{"formula": "Pt₅TlP", "sg": "P4/mmm, tetragonal", "xc": "r2SCAN", "states at the Fermi level per eV per atom of its element (Pt 5d)": 0.18, "states at the Fermi level per eV per atom of its element (Tl 6s)": 0.064, "states at the Fermi level per eV per atom of its element (Tl 6p)": 0.12, "states at the Fermi level per eV per atom of its element (P 3p)": 0.082}
{"formula": "WSb₂S", "sg": "C2/m, monoclinic", "xc": "r2SCAN", "states at the Fermi level per eV per atom of its element (W 5d)": 0.25, "states at the Fermi level per eV per atom of its element (Sb 5s)": 0.012, "states at the Fermi level per eV per atom of its element (Sb 5p)": 0.13, "states at the Fermi level per eV per atom of its element (S 3p)": 0.036}
{"formula": "Cu₂ZrGe", "sg": "Cmcm, orthorhombic", "xc": "r2SCAN", "states at the Fermi level per eV per atom of its element (Cu 3d)": 0.082, "states at the Fermi level per eV per atom of its element (Zr 4d)": 0.86, "states at the Fermi level per eV per atom of its element (Ge 4s)": 0.011, "states at the Fermi level per eV per atom of its element (Ge 4p)": 0.12}
{"formula": "Ba2GeSbAs", "sg": "P21/m", "xc": "r2SCAN+rVV10", "states at the Fermi level per eV per atom of its element (As 4p)": 0.080}
{"formula": "Sn₄AsTe₃", "sg": "P4/mmm, tetragonal", "xc": "r2SCAN+rVV10", "states at the Fermi level per eV per atom of its element (Sn 5s)": 0.16, "states at the Fermi level per eV per atom of its element (Sn 5p)": 0.18, "states at the Fermi level per eV per atom of its element (As 4s)": 0.031, "states at the Fermi level per eV per atom of its element (As 4p)": 0.66, "states at the Fermi level per eV per atom of its element (Te 5s)": 0.020, "states at the Fermi level per eV per atom of its element (Te 5p)": 0.31}
{"formula": "Gd₅CoSb₂", "sg": "Pnma, orthorhombic", "xc": "r2SCAN+rVV10", "states at the Fermi level per eV per atom of its element (Gd 5d)": 0.55, "states at the Fermi level per eV per atom of its element (Gd 4f)": 0.032, "states at the Fermi level per eV per atom of its element (Co 3d)": 0.29, "states at the Fermi level per eV per atom of its element (Sb 5s)": 0.007, "states at the Fermi level per eV per atom of its element (Sb 5p)": 0.084}
{"formula": "LaMgZn2Ge2", "sg": "P-3m1", "xc": "r2SCAN", "states at the Fermi level per eV per atom of its element (La 5d)": 0.49, "states at the Fermi level per eV per atom of its element (La 4f)": 0.10, "states at the Fermi level per eV per atom of its element (Zn 3d)": 0.011, "states at the Fermi level per eV per atom of its element (Ge 4s)": 0.047, "states at the Fermi level per eV per atom of its element (Ge 4p)": 0.22}
{"formula": "CsCo2Se3", "sg": "Cmcm", "xc": "r2SCAN+rVV10", "states at the Fermi level per eV per atom of its element (Co 3d)": 0.33, "states at the Fermi level per eV per atom of its element (Se 4p)": 0.14}
{"formula": "Mn₂Ir₅GaB₂", "sg": "P4/mbm, tetragonal", "xc": "r2SCAN", "states at the Fermi level per eV per atom of its element (Mn 3d)": 0.16, "states at the Fermi level per eV per atom of its element (Ir 5d)": 0.27, "states at the Fermi level per eV per atom of its element (Ga 4s)": 0.011, "states at the Fermi level per eV per atom of its element (Ga 4p)": 0.11, "states at the Fermi level per eV per atom of its element (B 2p)": 0.12}
{"formula": "Ce₃NiS₆", "sg": "Cmc2₁, orthorhombic", "xc": "r2SCAN", "states at the Fermi level per eV per atom of its element (Ce 5d)": 0.041, "states at the Fermi level per eV per atom of its element (Ce 4f)": 4.52, "states at the Fermi level per eV per atom of its element (Ni 3d)": 0.11, "states at the Fermi level per eV per atom of its element (S 3p)": 0.048}
{"formula": "Pd₅Au₄Al₄", "sg": "I4/m, tetragonal", "xc": "r2SCAN", "states at the Fermi level per eV per atom of its element (Pd 4d)": 0.21, "states at the Fermi level per eV per atom of its element (Au 5d)": 0.071, "states at the Fermi level per eV per atom of its element (Al 3p)": 0.31}
{"formula": "MgAuGa₅", "sg": "P4/mmm, tetragonal", "xc": "r2SCAN", "states at the Fermi level per eV per atom of its element (Au 5d)": 0.12, "states at the Fermi level per eV per atom of its element (Ga 4s)": 0.13, "states at the Fermi level per eV per atom of its element (Ga 4p)": 0.29}
{"formula": "YV2B6", "sg": "P6/mmm", "xc": "r2SCAN", "states at the Fermi level per eV per atom of its element (Y 4d)": 0.16, "states at the Fermi level per eV per atom of its element (V 3d)": 0.92, "states at the Fermi level per eV per atom of its element (B 2p)": 0.073}
{"formula": "Zr₂IrSi", "sg": "Amm2, orthorhombic", "xc": "r2SCAN", "states at the Fermi level per eV per atom of its element (Zr 4d)": 0.88, "states at the Fermi level per eV per atom of its element (Ir 5d)": 0.45, "states at the Fermi level per eV per atom of its element (Si 3p)": 0.21}
{"formula": "ScMnAu₄", "sg": "P4/mmm, tetragonal", "xc": "r2SCAN", "states at the Fermi level per eV per atom of its element (Sc 3d)": 0.62, "states at the Fermi level per eV per atom of its element (Mn 3d)": 0.23, "states at the Fermi level per eV per atom of its element (Au 5d)": 0.047}
{"formula": "La₂Cu₃Zn₂", "sg": "Cmcm, orthorhombic", "xc": "r2SCAN", "states at the Fermi level per eV per atom of its element (La 5d)": 1.20, "states at the Fermi level per eV per atom of its element (La 4f)": 0.12, "states at the Fermi level per eV per atom of its element (Cu 3d)": 0.083, "states at the Fermi level per eV per atom of its element (Zn 3d)": 0.009}
{"formula": "Ti₃NbN", "sg": "C2/m, monoclinic", "xc": "r2SCAN", "states at the Fermi level per eV per atom of its element (Ti 3d)": 1.05, "states at the Fermi level per eV per atom of its element (Nb 4d)": 1.04, "states at the Fermi level per eV per atom of its element (N 2p)": 0.057}
{"formula": "La₂MgNi₂", "sg": "Cmmm, orthorhombic", "xc": "r2SCAN", "states at the Fermi level per eV per atom of its element (La 5d)": 1.00, "states at the Fermi level per eV per atom of its element (La 4f)": 0.090, "states at the Fermi level per eV per atom of its element (Ni 3d)": 0.37}
{"formula": "CaCm(PO4)2", "sg": "P-1", "xc": "r2SCAN", "states at the Fermi level per eV per atom of its element (Ca 3d)": 0.033, "states at the Fermi level per eV per atom of its element (Cm 6d)": 0.046, "states at the Fermi level per eV per atom of its element (Cm 5f)": 0.86, "states at the Fermi level per eV per atom of its element (P 3p)": 0.005, "states at the Fermi level per eV per atom of its element (O 2p)": 0.49}
{"formula": "ZrTiTe₄", "sg": "P2/m, monoclinic", "xc": "r2SCAN+rVV10", "states at the Fermi level per eV per atom of its element (Zr 4d)": 0.45, "states at the Fermi level per eV per atom of its element (Ti 3d)": 0.84, "states at the Fermi level per eV per atom of its element (Te 5s)": 0.006, "states at the Fermi level per eV per atom of its element (Te 5p)": 0.15}
{"formula": "K₃Mn₂S₄", "sg": "C2/c, monoclinic", "xc": "r2SCAN+rVV10", "states at the Fermi level per eV per atom of its element (Mn 3d)": 0.28, "states at the Fermi level per eV per atom of its element (S 3p)": 0.24}
{"formula": "LaFeAl5", "sg": "P4/mmm", "xc": "r2SCAN", "states at the Fermi level per eV per atom of its element (La 5d)": 0.33, "states at the Fermi level per eV per atom of its element (La 4f)": 0.059, "states at the Fermi level per eV per atom of its element (Fe 3d)": 0.53, "states at the Fermi level per eV per atom of its element (Al 3p)": 0.15}
{"formula": "La₃Mg₃Zn₈", "sg": "Immm, orthorhombic", "xc": "r2SCAN", "states at the Fermi level per eV per atom of its element (La 5d)": 1.38, "states at the Fermi level per eV per atom of its element (La 4f)": 0.12, "states at the Fermi level per eV per atom of its element (Zn 3d)": 0.009}
{"formula": "SrPt₂Al₄", "sg": "Pnma, orthorhombic", "xc": "r2SCAN", "states at the Fermi level per eV per atom of its element (Sr 4d)": 0.42, "states at the Fermi level per eV per atom of its element (Pt 5d)": 0.16, "states at the Fermi level per eV per atom of its element (Al 3p)": 0.32}
{"formula": "TmPt₂B", "sg": "P6₂22, hexagonal", "xc": "r2SCAN", "states at the Fermi level per eV per atom of its element (Tm 5d)": 0.38, "states at the Fermi level per eV per atom of its element (Pt 5d)": 0.072, "states at the Fermi level per eV per atom of its element (B 2p)": 0.10}
{"formula": "Sr₂Ag₄In₅", "sg": "Fmmm, orthorhombic", "xc": "r2SCAN", "states at the Fermi level per eV per atom of its element (Sr 4d)": 0.37, "states at the Fermi level per eV per atom of its element (Ag 4d)": 0.051, "states at the Fermi level per eV per atom of its element (In 5s)": 0.075, "states at the Fermi level per eV per atom of its element (In 5p)": 0.44}
{"formula": "LaRu₄Sb₁₂", "sg": "Im3̄, cubic", "xc": "r2SCAN", "states at the Fermi level per eV per atom of its element (La 5d)": 0.16, "states at the Fermi level per eV per atom of its element (La 4f)": 0.21, "states at the Fermi level per eV per atom of its element (Ru 4d)": 0.51, "states at the Fermi level per eV per atom of its element (Sb 5s)": 0.011, "states at the Fermi level per eV per atom of its element (Sb 5p)": 0.44}
{"formula": "SrCuSi₃", "sg": "I4mm, tetragonal", "xc": "r2SCAN", "states at the Fermi level per eV per atom of its element (Sr 4d)": 0.10, "states at the Fermi level per eV per atom of its element (Cu 3d)": 0.049, "states at the Fermi level per eV per atom of its element (Si 3p)": 0.18}
{"formula": "BaSrAgIn", "sg": "Amm2, orthorhombic", "xc": "r2SCAN", "states at the Fermi level per eV per atom of its element (Ba 5d)": 0.85, "states at the Fermi level per eV per atom of its element (Sr 4d)": 0.67, "states at the Fermi level per eV per atom of its element (Ag 4d)": 0.042, "states at the Fermi level per eV per atom of its element (In 5s)": 0.021, "states at the Fermi level per eV per atom of its element (In 5p)": 1.17}
{"formula": "Y₂ZnIn₃", "sg": "Fmmm, orthorhombic", "xc": "r2SCAN", "states at the Fermi level per eV per atom of its element (Y 4d)": 0.82, "states at the Fermi level per eV per atom of its element (Zn 3d)": 0.011, "states at the Fermi level per eV per atom of its element (In 5s)": 0.015, "states at the Fermi level per eV per atom of its element (In 5p)": 0.23}
{"formula": "TaFe₂Zn", "sg": "Fm3̄m, cubic", "xc": "r2SCAN", "states at the Fermi level per eV per atom of its element (Ta 5d)": 0.83, "states at the Fermi level per eV per atom of its element (Fe 3d)": 1.59, "states at the Fermi level per eV per atom of its element (Zn 3d)": 0.024}
{"formula": "CaPd₃", "sg": "I4/mmm, tetragonal", "xc": "r2SCAN", "states at the Fermi level per eV per atom of its element (Ca 3d)": 0.11, "states at the Fermi level per eV per atom of its element (Pd 4d)": 0.73}